DFT results

## Zr$_{3}$GeC (Cmcm)
r²SCAN results
remark: metallic, and in good metals electrons carry most of the heat
B/G: 1.60
longitudinal sound velocity: 6.43 km/s
transverse elastic wave velocity v$_{t}$: 3.75 km/s
Debye velocity: 4.16 km/s
characteristic Debye temperature Θ: 477 K
κ$_{ph}$,min: 1.1 W m-1 K-1

## Y$_{4}$CoB$_{14}$ (P4/mnc)
r²SCAN results
remark: metallic, and in good metals electrons carry most of the heat
B/G: 1.17
longitudinal sound velocity: 9.21 km/s
transverse elastic wave velocity v$_{t}$: 5.82 km/s
Debye velocity: 6.41 km/s
characteristic Debye temperature Θ: 877 K
κ$_{ph}$,min: 2.5 W m-1 K-1

## Y2NbRuSi2 (P-4m2)
r²SCAN results
remark: metallic, and in good metals electrons carry most of the heat
B/G: 2.23
longitudinal sound velocity: 5.40 km/s
transverse elastic wave velocity v$_{t}$: 2.86 km/s
Debye velocity: 3.20 km/s
characteristic Debye temperature Θ: 352 K
κ$_{ph}$,min: 0.85 W m-1 K-1

## Y3IrPt2In2Sn (Amm2)
r²SCAN results
remark: metallic, and in good metals electrons carry most of the heat
B/G: 2.76
longitudinal sound velocity: 4.08 km/s
transverse elastic wave velocity v$_{t}$: 2.02 km/s
Debye velocity: 2.26 km/s
characteristic Debye temperature Θ: 242 K
κ$_{ph}$,min: 0.58 W m-1 K-1

## Y$_{4}$Fe$_{2}$InGe$_{4}$ (C2/m)
r²SCAN results
remark: metallic, and in good metals electrons carry most of the heat
B/G: 1.53
longitudinal sound velocity: 5.00 km/s
transverse elastic wave velocity v$_{t}$: 2.95 km/s
Debye velocity: 3.27 km/s
characteristic Debye temperature Θ: 357 K
κ$_{ph}$,min: 0.81 W m-1 K-1

## K$_{2}$HgGeSe$_{4}$ (I-42m)
r2SCAN+rVV10 results
B/G: 1.87
longitudinal sound velocity: 3.00 km/s
transverse elastic wave velocity v$_{t}$: 1.68 km/s
Debye velocity: 1.87 km/s
characteristic Debye temperature Θ: 185 K
κ$_{ph}$,min: 0.39 W m-1 K-1

## SrY$_{2}$F$_{8}$ (C2/m)
r²SCAN results
B/G: 3.39
longitudinal sound velocity: 5.14 km/s
transverse elastic wave velocity v$_{t}$: 2.36 km/s
Debye velocity: 2.66 km/s
characteristic Debye temperature Θ: 336 K
κ$_{ph}$,min: 0.98 W m-1 K-1

## CaNi$_{5}$B$_{2}$ (Immm)
r²SCAN results
remark: metallic, and in good metals electrons carry most of the heat
B/G: 2.03
longitudinal sound velocity: 6.39 km/s
transverse elastic wave velocity v$_{t}$: 3.48 km/s
Debye velocity: 3.88 km/s
characteristic Debye temperature Θ: 519 K
κ$_{ph}$,min: 1.5 W m-1 K-1

## AgGaSn (Cm)
r²SCAN results
remark: metallic, and in good metals electrons carry most of the heat
B/G: 3.76
longitudinal sound velocity: 3.39 km/s
transverse elastic wave velocity v$_{t}$: 1.50 km/s
Debye velocity: 1.70 km/s
characteristic Debye temperature Θ: 185 K
κ$_{ph}$,min: 0.48 W m-1 K-1

## Na$_{2}$PtC$_{2}$ (P-3m1)
r²SCAN results
B/G: 2.18
longitudinal sound velocity: 4.30 km/s
transverse elastic wave velocity v$_{t}$: 2.29 km/s
Debye velocity: 2.56 km/s
characteristic Debye temperature Θ: 291 K
κ$_{ph}$,min: 0.72 W m-1 K-1

## Ba2BiO4 (P1)
r²SCAN results
B/G: 2.25
longitudinal sound velocity: 4.51 km/s
transverse elastic wave velocity v$_{t}$: 2.38 km/s
Debye velocity: 2.66 km/s
characteristic Debye temperature Θ: 300 K
κ$_{ph}$,min: 0.74 W m-1 K-1

## ordered Ba$_{0.25}$Sr$_{0.5}$Ca$_{0.25}$In (R-3m)
r²SCAN results
remark: metallic, and in good metals electrons carry most of the heat
B/G: 1.86
longitudinal sound velocity: 3.19 km/s
transverse elastic wave velocity v$_{t}$: 1.78 km/s
Debye velocity: 1.99 km/s
characteristic Debye temperature Θ: 183 K
κ$_{ph}$,min: 0.36 W m-1 K-1

## BaCu$_{4}$Ga$_{6}$ (P-6m2)
r²SCAN results
remark: metallic, and in good metals electrons carry most of the heat
B/G: 1.99
longitudinal sound velocity: 4.31 km/s
transverse elastic wave velocity v$_{t}$: 2.37 km/s
Debye velocity: 2.64 km/s
characteristic Debye temperature Θ: 307 K
κ$_{ph}$,min: 0.77 W m-1 K-1

## Y$_{3}$Ni$_{2}$ (Cmmm)
r²SCAN results
remark: metallic, and in good metals electrons carry most of the heat
B/G: 3.10
longitudinal sound velocity: 4.08 km/s
transverse elastic wave velocity v$_{t}$: 1.94 km/s
Debye velocity: 2.18 km/s
characteristic Debye temperature Θ: 229 K
κ$_{ph}$,min: 0.55 W m-1 K-1

## AgGe$_{2}$SiAs$_{4}$ (Fmm2)
r²SCAN results
remark: metallic, and in good metals electrons carry most of the heat
B/G: 2.30
longitudinal sound velocity: 4.24 km/s
transverse elastic wave velocity v$_{t}$: 2.23 km/s
Debye velocity: 2.49 km/s
characteristic Debye temperature Θ: 259 K
κ$_{ph}$,min: 0.59 W m-1 K-1

## Zr$_{3}$SnCN (P-3m1)
r²SCAN results
remark: metallic, and in good metals electrons carry most of the heat
B/G: 1.60
longitudinal sound velocity: 6.51 km/s
transverse elastic wave velocity v$_{t}$: 3.80 km/s
Debye velocity: 4.21 km/s
characteristic Debye temperature Θ: 499 K
κ$_{ph}$,min: 1.2 W m-1 K-1

## LaCuZn$_{2}$ (Cmcm)
r²SCAN results
remark: metallic, and in good metals electrons carry most of the heat
B/G: 2.76
longitudinal sound velocity: 3.87 km/s
transverse elastic wave velocity v$_{t}$: 1.91 km/s
Debye velocity: 2.15 km/s
characteristic Debye temperature Θ: 240 K
κ$_{ph}$,min: 0.60 W m-1 K-1

## Dy$_{2}$Mo$_{2}$O$_{7}$ (I4$_{1}$/a)
r2SCAN+U results
B/G: 2.13
longitudinal sound velocity: 6.51 km/s
transverse elastic wave velocity v$_{t}$: 3.50 km/s
Debye velocity: 3.91 km/s
characteristic Debye temperature Θ: 503 K
κ$_{ph}$,min: 1.4 W m-1 K-1

## Zr$_{4}$Cu$_{2}$S (C2/m)
r²SCAN results
remark: metallic, and in good metals electrons carry most of the heat
B/G: 2.51
longitudinal sound velocity: 5.38 km/s
transverse elastic wave velocity v$_{t}$: 2.75 km/s
Debye velocity: 3.08 km/s
characteristic Debye temperature Θ: 344 K
κ$_{ph}$,min: 0.85 W m-1 K-1

## YSc$_{4}$S$_{5}$ (Immm)
r²SCAN results
remark: metallic, and in good metals electrons carry most of the heat
B/G: 1.84
longitudinal sound velocity: 6.82 km/s
transverse elastic wave velocity v$_{t}$: 3.83 km/s
Debye velocity: 4.26 km/s
characteristic Debye temperature Θ: 481 K
κ$_{ph}$,min: 1.2 W m-1 K-1

## Pd$_{2}$InGa$_{2}$ (P-3m1)
r²SCAN results
remark: metallic, and in good metals electrons carry most of the heat
B/G: 3.12
longitudinal sound velocity: 4.19 km/s
transverse elastic wave velocity v$_{t}$: 1.98 km/s
Debye velocity: 2.23 km/s
characteristic Debye temperature Θ: 255 K
κ$_{ph}$,min: 0.67 W m-1 K-1

## Ta$_{3}$Al (Pm-3n)
r²SCAN results
remark: metallic, and in good metals electrons carry most of the heat
B/G: 4.87
longitudinal sound velocity: 4.17 km/s
transverse elastic wave velocity v$_{t}$: 1.67 km/s
Debye velocity: 1.89 km/s
characteristic Debye temperature Θ: 218 K
κ$_{ph}$,min: 0.62 W m-1 K-1

## CdCN$_{2}$ (R-3m)
r²SCAN results
B/G: 4.18
longitudinal sound velocity: 5.21 km/s
transverse elastic wave velocity v$_{t}$: 2.22 km/s
Debye velocity: 2.51 km/s
characteristic Debye temperature Θ: 316 K
κ$_{ph}$,min: 0.96 W m-1 K-1

## La$_{12}$GeSi$_{6}$ (Im-3)
r²SCAN results
remark: metallic, and in good metals electrons carry most of the heat
B/G: 6.18
longitudinal sound velocity: 2.96 km/s
transverse elastic wave velocity v$_{t}$: 1.08 km/s
Debye velocity: 1.23 km/s
characteristic Debye temperature Θ: 117 K
κ$_{ph}$,min: 0.29 W m-1 K-1